## gaseous Mg(SiMe3)2⁻, doublet, anion of: bis(trimethylsilyl)magnesium
ωB97X-D3(BJ) results
Hirshfeld charge of the magnesium atom: -0.05 e
Hirshfeld charge on each trimethylsilyl ligand: -0.47 e
spin population (Hirshfeld) of the magnesium atom: 0.75
Hirshfeld spin population on each trimethylsilyl ligand: 0.13